DFT results

PBEsol run on CrCo5 (P4/mmm) finished: volume = 10.4 A^3/atom
r2SCAN run on MgSn3C4N8 (R-3m) finished: θ_D from elastic constants = 346.0 K